First-principles data

Within GGA-PBEsol, BiAg2Ni3 (space group #187) is found to have a formation energy of 0.23 eV per atom.
BaSe3 (space group #12) was studied in HSE06, where its formation energy equals -1.08 eV per atom.
Within LDA, AlLuY2S6 (space group #146) is found to have a formation energy of -1.90 eV per atom.
Within HSE06, Pd2PtZr (space group #123) is found to have a formation energy of -1.08 eV per atom.
Within GGA-PBEsol, Cd2ZnMgS2Se2 (space group #6) is found to have a formation energy of -0.78 eV per atom.
Hf2LaBaO6 (space group #123) was studied in GGA-PBEsol, where its formation energy equals -3.31 eV per atom.
Within r²SCAN, ZrSrP2O8 (space group #147) is found to have a formation energy of -3.10 eV per atom.
Ni4AgSb (space group C2/m) was studied in SOGGA, where its formation energy equals -0.01 eV per atom.
Within GGA-PBEsol, TiRb2BrCl5 (space group #107) is found to have a formation energy of -1.85 eV per atom.
Within GGA-PBEsol, SrCd2O3 (space group Immm) is found to have a formation energy of -1.60 eV per atom.
AlZrSiN (space group P63mc) was studied in MACE-MPA-0 (machine-learned potential) (remark: doubtful: it relaxed to a cell whose proportions differ from the given one's by over 8%), where its formation energy equals -0.34 eV per atom.
Within r²SCAN, trigonal Ti2C (space group #166) is found to have a formation energy of -0.78 eV per atom.
Within SCAN, HfBi2MgO6 (space group #146) (remark: doubtful: it includes the strain energy of another functional's geometry) is found to have a formation energy of -2.35 eV per atom.
Rb2AgAuSe2 (space group P-6m2) was studied in PET-MAD-S 1.6+D3(BJ) (machine-learned potential), where its formation energy equals -0.78 eV per atom.
In2CuAuO4 (space group #187) was studied in LAK, where its formation energy equals -1.46 eV per atom.
Within PET-OMat-S (machine-learned potential), Al7Ba2Si (space group #115) is found to have a formation energy of -0.21 eV per atom.
YGaAl2N4 (space group Pmm2) was studied in GGA-PBEsol, where its formation energy equals -1.13 eV per atom.
Within MACE-MPA-0 (machine-learned potential), Zr6AlC (space group R-3) is found to have a formation energy of -0.31 eV per atom.
Within r²SCAN, Hg7Se5Te2 (space group R-3m) is found to have a formation energy of -0.10 eV per atom.
Within r²SCAN, Ta2Se5 (space group #15) is found to have a formation energy of -0.66 eV per atom.
Ga3AlSe6 (space group #1) was studied in rSCAN (remark: doubtful: it includes the strain energy of another functional's geometry), where its formation energy equals -0.78 eV per atom.
Measurements on ZnO (zincite, P63mc) find a formation enthalpy of -348.3 kJ/mol, or -1.805 eV/atom (298 K). ZnO (space group #176) was studied in LDA (remark: doubtful: it includes the strain energy of another functional's geometry), where its formation energy equals -1.57 eV per atom.
Within HSE06, Al3AuAg2Zr3 (space group #189) is found to have a formation energy of -0.36 eV per atom.
Within optB88-vdW, Cd4SSeTe2 (space group #160) (remark: doubtful: it includes the strain energy of another functional's geometry) is found to have a formation energy of -0.50 eV per atom.
Within PET-MAD-S 1.6+D3(BJ) (machine-learned potential), Al2PAs (space group R3m) is found to have a formation energy of -0.65 eV per atom.
BaGa2O4 (space group C2) was studied in r²SCAN, where its formation energy equals -2.44 eV per atom.
Within r²SCAN, ZnZr2Mg (space group #123) is found to have a formation energy of -0.08 eV per atom.
Within HSE06, Nb5V3 (space group #123) is found to have a formation energy of 0.05 eV per atom.
Within HSE06, SrPtAl2 (space group R-3m) is found to have a formation energy of -0.80 eV per atom.
Within r²SCAN, AgPt3 (space group #123) is found to have a formation energy of 0.02 eV per atom.
Mg4P6As12S (space group #217) was studied in r²SCAN, where its formation energy equals -0.04 eV per atom.
In2Al5As7 (space group R3m) was studied in PET-MAD-S 1.6 (machine-learned potential), where its formation energy equals -0.53 eV per atom.